r²SCAN on r²SCAN+rVV10 geometries predicts that a surface O atom (bonded to Ir, and to Hf of the adsorbate; 0.8 Å above the adsorbate-free surface's top heavy atom) beside reacted HfI4 (split into HfI3 (on Ir and O) and I (on Ir)) on Ir(111)-(2×2)-O (θ = 1/4, fcc sites) (adsorbate coverage of 0.98 per nm²) (remark: other products may be lower) has a ground-state Bader charge of O of -1.01 e and a Bader charge on core-ionised O, counting the hole's positive charge of -0.70 e.
CCSD(T)//ωB97X-D3(BJ) predicts that the gas-phase ion-pair formation e⁻ + SiF(OMe)2 → Si(OMe)2⁺ + F⁻ + e⁻ (remark: not checked against measurements) has a thermochemical threshold Eth(0 K) of 9.77 eV.
DD-RSH-CAM gives Si on As's site in zinc-blende GaAs [F-43m] a shortest Si–Ga separation, defect charge 0 of 2.38 Å and an off-center displacement of Si (charge state 0) of 0.01 Å.
DFT (r2SCAN) predicts that a silicon–carbon defect pair (Si_Hf–C_O) in monoclinic hafnium dioxide [P2₁/c, monoclinic] (defect charge +2, O site with CN = 3, host d(O–Hf) = 2.04–2.14 Å) has a q_Bader(O) for one atom 5.3 Å from the defect center of -1.33 e.